Calculated properties

Pb3I2O6F4 [C2/m, #12]
functional: r2SCAN+rVV10
cell volume per atom: 17 Å3/atom

CrMo2B2H [P4/mbm, #127]
functional: r²SCAN
cell volume per atom: 9 Å3/atom

Ba3FeO5 [Pnma]
functional: r2SCAN+U
cell volume per atom: 18 Å3/atom

KHgAuC3N3 [C2/m, #12]
functional: r2SCAN+rVV10
cell volume per atom: 19 Å3/atom

MgIn2Se4 (magnesium indium selenide) [P21/m, #11]
functional: r2SCAN+rVV10
cell volume per atom: 27 Å3/atom

K2NiO3 [Immm]
functional: r2SCAN+rVV10
cell volume per atom: 16 Å3/atom

NaLiCrO4 [Cmcm]
functional: r²SCAN
cell volume per atom: 12 Å3/atom

Ca2TiO4 (calcium titanium oxide) [I4/mmm, #139]
functional: r2SCAN+rVV10
cell volume per atom: 12 Å3/atom

Ta-Zn-Ga compound TaZnGa [P4122, #91]
functional: r²SCAN
cell volume per atom: 15 Å3/atom

Rb3AuC4 (rubidium gold carbide) [R-3m, #166]
functional: r²SCAN
cell volume per atom: 27 Å3/atom

Pb2CdWO6 (lead cadmium tungsten oxide) [Cm, #8]
functional: r2SCAN+rVV10
cell volume per atom: 15 Å3/atom

MnWCl5 (manganese tungsten chloride) [P-6, #174]
functional: r2SCAN+U
cell volume per atom: 30 Å3/atom